gaseous CoOBr, name: bromooxocobalt by CCSD(T)//ωB97X-D3(BJ) (remark: not checked against measurements) -> VIE 10.59 eV, adiabatic IP (cation undergoes rearrangement) 10.41 eV, VEA 2.80 eV, EA_adiab 2.84 eV, anion vertical electron detachment energy (VEDE) 2.92 eV
gaseous GaCl3(AsH3), name: (arsine)trichlorogallium by r2SCAN-D4//ωB97X-D3(BJ) (remark: not checked against measurements) -> VIE 10.17 eV, VEA 0.36 eV, EA_ad (anion is a loosely bound fragment complex) 1.62 eV, vertical photodetachment energy of the anion (loosely associated fragments) 3.42 eV
gaseous PH2(OEt), name: ethoxyphosphine by B2GP-PLYP-D3(BJ)//ωB97X-D3(BJ) (remark: not checked against measurements) -> VIE 9.79 eV, adiabatic ionization energy (AIE) 8.62 eV
gaseous SiHF3, name: trifluorosilane by PBE0-D3(BJ)//ωB97X-D3(BJ) -> VIE 14.09 eV, adiabatic ionization energy (AIE) 12.69 eV
gaseous YH(NHMe)2, name: hydridobis(methylamido)yttrium by ωB97M-V//ωB97X-D3(BJ) (remark: not checked against measurements) -> VIE 8.33 eV, adiabatic ionization energy (AIE) 7.66 eV, EA_adiab 0.29 eV, anion vertical electron detachment energy (VEDE) 0.56 eV
gaseous WS, name: tungsten monosulfide by CCSD(T)//ωB97X-D3(BJ) (remark: not checked against measurements; includes a large, rough spin-orbit shift; a ground state's spin is unsure) -> VIE 7.54 eV, adiabatic ionization energy (AIE) 7.55 eV
gaseous MoPhF5, name: pentafluoro(phenyl)molybdenum by PBE0-D3(BJ)//ωB97X-D3(BJ) (remark: not checked against measurements) -> VIE 9.77 eV, adiabatic IP (cation undergoes rearrangement) 8.07 eV, VEA 3.17 eV, EA_adiab 3.71 eV, anion vertical electron detachment energy (VEDE) 4.24 eV
gaseous HfCp2Me2, name: bis(cyclopentadienyl)dimethylhafnium by PBE0-D3(BJ)//ωB97X-D3(BJ) (remark: not checked against measurements) -> VIE 8.24 eV, adiabatic ionization energy (AIE) 7.69 eV
gaseous Ta(NtBu)F3, name: (tert-butylimido)trifluorotantalum by PBE0-D3(BJ)//ωB97X-D3(BJ) (remark: not checked against measurements) -> VIE 9.56 eV, adiabatic ionization energy (AIE) 8.98 eV, EA_adiab 0.62 eV, anion vertical electron detachment energy (VEDE) 2.06 eV
gaseous Zn(NHMe)2, name: bis(methylamido)zinc by ωB97M-V//ωB97X-D3(BJ) (remark: not checked against measurements) -> VIE 8.20 eV, adiabatic ionization energy (AIE) 7.93 eV
gaseous La(NH2), name: amidolanthanum by CCSD(T)//ωB97X-D3(BJ) (remark: not checked against measurements; not a one-electron transition, so may not be a spectrum's first strong band) -> VIE 5.49 eV
gaseous MoOBr4, name: tetrabromooxomolybdenum by CCSD(T)//ωB97X-D3(BJ) (remark: not checked against measurements) -> VIE 9.77 eV, adiabatic IP (cation undergoes rearrangement) 9.19 eV, VEA 4.26 eV, EA_adiab 4.52 eV, anion vertical electron detachment energy (VEDE) 4.53 eV
gaseous InCl(NEtMe), name: chloro(ethylmethylamido)indium by PBE0-D3(BJ)//ωB97X-D3(BJ) (remark: not checked against measurements) -> VIE 8.25 eV, VEA 1.32 eV, EA_adiab 2.38 eV, anion vertical electron detachment energy (VEDE) 2.89 eV
gaseous InF(OH)2, name: fluorodihydroxoindium by PBE0-D3(BJ)//ωB97X-D3(BJ) (remark: not checked against measurements) -> VIE 11.32 eV, adiabatic ionization energy (AIE) 10.58 eV, VEA 0.76 eV, EA_adiab 1.65 eV, anion vertical electron detachment energy (VEDE) 2.80 eV
gaseous H2NO, name: aminoxyl radical by CCSD(T)//ωB97X-D3(BJ) (remark: not checked against measurements) -> VIE 9.31 eV, adiabatic ionization energy (AIE) 9.04 eV, EA_adiab 0.21 eV, anion vertical electron detachment energy (VEDE) 0.72 eV
gaseous GaCl3(NHMe2), name: trichloro(dimethylamine)gallium by ωB97M-V//ωB97X-D3(BJ) (remark: not checked against measurements) -> VIE 10.91 eV, IE_ad (cation made up of loosely associated fragments) 9.38 eV, EA_adiab 0.60 eV, anion vertical electron detachment energy (VEDE) 2.42 eV
gaseous POF2, name: difluorooxophosphorus by PBE0-D3(BJ)//ωB97X-D3(BJ) (remark: not checked against measurements) -> VIE 11.54 eV, adiabatic ionization energy (AIE) 10.17 eV, VEA 2.29 eV, EA_adiab 3.12 eV, anion vertical electron detachment energy (VEDE) 3.76 eV
gaseous AuCl(PH3), name: chloro(phosphine)gold by r2SCAN-D4//ωB97X-D3(BJ) (remark: not checked against measurements) -> VIE 9.47 eV, adiabatic ionization energy (AIE) 9.39 eV, VEA 0.33 eV
gaseous Pt(acac), name: (acetylacetonato)platinum by r2SCAN-D4//ωB97X-D3(BJ) (remark: not checked against measurements) -> VIE 7.21 eV, adiabatic ionization energy (AIE) 6.82 eV, VEA 1.15 eV, EA_adiab 1.33 eV, anion vertical electron detachment energy (VEDE) 1.81 eV
gaseous CH2FCH=CH2, name: 3-fluoropropene by ωB97M-V//ωB97X-D3(BJ) -> VIE 10.13 eV, adiabatic ionization energy (AIE) 9.79 eV
gaseous PMe2(NHMe), name: dimethyl(methylamino)phosphine by ωB97M-V//ωB97X-D3(BJ) (remark: not checked against measurements) -> VIE 8.55 eV, adiabatic ionization energy (AIE) 7.34 eV
gaseous SiMe2(vinyl), name: dimethyl(vinyl)silicon by r2SCAN-D4//ωB97X-D3(BJ) (remark: not checked against measurements) -> VIE 7.14 eV, adiabatic ionization energy (AIE) 6.26 eV, VEA 0.41 eV, EA_adiab 0.85 eV, anion vertical electron detachment energy (VEDE) 1.39 eV
gaseous Zr(SiH3)Cl3, name: trichloro(silyl)zirconium by CCSD(T)//ωB97X-D3(BJ) (remark: not checked against measurements) -> VIE 9.61 eV, adiabatic ionization energy (AIE) 8.97 eV, VEA 1.32 eV, EA_adiab 1.77 eV, anion vertical electron detachment energy (VEDE) 2.15 eV
gaseous GeMe3(OSiMe3), name: trimethyl(trimethylsiloxy)germane by r2SCAN-D4//ωB97X-D3(BJ) (remark: not checked against measurements) -> VIE 8.79 eV, adiabatic ionization energy (AIE) 8.49 eV
gaseous Rh(NO), name: nitrosylrhodium by B2GP-PLYP-D3(BJ)//ωB97X-D3(BJ) (remark: not checked against measurements; the double hybrid and the other functionals disagree; spin-contaminated; an electronic state is unsure) -> VIE 9.27 eV
gaseous SiCpF2, name: (cyclopentadienyl)difluorosilicon by B2GP-PLYP-D3(BJ)//ωB97X-D3(BJ) (remark: not checked against measurements) -> VIE 8.81 eV, adiabatic IP (cation undergoes rearrangement) 6.66 eV, VEA 1.17 eV, AEA (anion rearranges) 2.17 eV, anion VDE (rearranged anion structure) 2.99 eV
gaseous In(tBu)3, name: tris(tert-butyl)indium by ωB97M-V//ωB97X-D3(BJ) (remark: not checked against measurements) -> VIE 7.58 eV, adiabatic ionization energy (AIE) 6.81 eV, EA_adiab 0.67 eV, anion vertical electron detachment energy (VEDE) 1.24 eV
gaseous Ir(acac)(cod), name: (acetylacetonato)(1,5-cyclooctadiene)iridium by r2SCAN-D4//ωB97X-D3(BJ) (remark: not checked against measurements) -> VIE 6.78 eV, adiabatic ionization energy (AIE) 6.69 eV, EA_adiab 0.42 eV, anion vertical electron detachment energy (VEDE) 0.53 eV
gaseous In(tBu)2, name: bis(tert-butyl)indium by ωB97M-V//ωB97X-D3(BJ) (remark: not checked against measurements) -> VIE 6.29 eV, adiabatic ionization energy (AIE) 5.53 eV, VEA 1.01 eV, EA_adiab 1.42 eV, anion vertical electron detachment energy (VEDE) 1.66 eV
gaseous Si(CF3)Cl2, name: dichloro(trifluoromethyl)silicon by ωB97M-V//ωB97X-D3(BJ) (remark: not checked against measurements) -> VIE 9.28 eV, adiabatic ionization energy (AIE) 8.13 eV, VEA 2.17 eV, anion vertical electron detachment energy (VEDE) 3.86 eV
gaseous Nb(NtBu)H3, name: (tert-butylimido)trihydridoniobium by r2SCAN-D4//ωB97X-D3(BJ) (remark: not checked against measurements) -> VIE 9.44 eV, adiabatic IP (cation undergoes rearrangement) 7.56 eV, VEA 0.52 eV, EA_adiab 0.97 eV, anion vertical electron detachment energy (VEDE) 1.31 eV
gaseous GaMeBr2, name: dibromo(methyl)gallium by ωB97M-V//ωB97X-D3(BJ) -> VIE 10.38 eV